PET-OMAD-S (machine-learned potential) gives Hf2ZrMoN4 in P3m1 a lowest Γ-point phonon frequency excluding acoustic modes (imaginary reported as negative) of 79.69 1/cm.

PET-OMat-S (machine-learned potential) gives Ni2CoCu in P-6m2 a lowest Γ-point phonon frequency excluding acoustic modes (imaginary reported as negative) of 87.27 1/cm.